formula & system & theory & remark & atomic s spin population ρs in the PAW sphere [electrons] & p spin population ρp inside the atom's PAW sphere [electrons] & net spin of d character in the atom's projector augmented-wave sphere [electrons] \\
\hline
In-Ga-Zn oxide (amorphous, 5:1:3 metal atomic ratio) & In atom (neighbours O at 2.13, 2.13, 2.17, 2.23, 2.30 and 2.51 Å; nearest metal In at 3.16 Å; 5.2 Å from the defect) at an O vacancy (charge +1; the missing O was bonded to 4 In; nearest metals In at 2.0 Å, In at 2.4 Å, In at 2.6 Å, In at 2.6 Å and Zn at 3.3 Å) & DFT (r2SCAN) & a learned potential made the glass; it may ionize in a larger cell & 0.004 & 0.001 & 0.000 \\